Computed values

Na2SrCeTe4 (P2/m, no. 10); r2SCAN+rVV10; energy above hull: 49 meV/atom; cohesive energy: 3.78 eV/atom; density: 4.87 g/cm³; formation energy with spin-orbit coupling: -1.460 eV/atom